PBE predicts that Eu9O6N2Cl2 (space group R-3m, rhombohedral) has an energy above the convex hull of competing phases of 13 meV/atom and a density of states at the Fermi level of 1.24 per eV per atom.

r²SCAN predicts that TiSiS (space group P4/nmm, tetragonal) has an energy above the convex hull of competing phases of 40 meV/atom.